Simulation summary

Formula; Space group; Case; Theory; Remark; Static k value
F₆Mg₂Sr; P3̄1m; -; r2SCAN; -; 6
Ca2AuO2Br; R-3m; -1.5% biaxial strain in the (0001) plane; PBEsol; -; 9
Cd₆S₅Se; C222; -; PBEsol; doubtful; 10
ordered RbInSi₀.₅Ge₁.₅O₆; P1; on the lattice of K2In2SiGe3O12; r2SCAN; -; 8
LuMgNO; P4/mmm; -; PBEsol; doubtful; 46
In3AlP3As; Amm2; -2.4% biaxial strain in the (010) plane; r2SCAN+D3(BJ)-ATM; -; 12
InB4N5; Imm2; -; PBEsol; -; 11
BaCa₂O₆Se; R3̄; -; r2SCAN; -; 13
CCsFO₃Sr; P6̄m2; +1.5% biaxial strain in the (11-20) plane; r2SCAN+D3(BJ)-ATM; -; 7
ordered Ba₀.₂₅Ca₀.₇₅Te; Cmmm; -; PBEsol; -; 13
Br₄I₂K₂LiSc; I4/m; -; r2SCAN; -; 12
Al₃Ba₃Ge₂O₁₄Sb; P321; -; r2SCAN; -; 9